Calculated properties

WTiCN (P3m1), Zr incorporated on the Ti sublattice, x_Zr = 25% | PBE | cell parameter a 2.943 Å | unit-cell edge length c 5.683 Å | average nearest-neighbor distance at the 6-coordinate dopant site 2.284 Å | relative change in volume per atom 3.090 %
ordered Si0.5Ge0.5(010) (Imm2), 19.4 Å thick hydrogen-passivated film | RPBE | E_vac − E_CBM 3.84 eV
InAlK2Te4 (I-42m) | r²SCAN | max. Γ phonon freq. (computed cell) 303.8 1/cm | excess enthalpy over a mechanical mixture of I4/mcm KInTe2 and I4/mcm KAlTe2 2.937 meV/atom
β-Ga2O3(100) (C2/m), 17.9-Å-thick slab | CHGNet 0.3.0 (machine-learned potential) | γ_surf 0.26 J/m2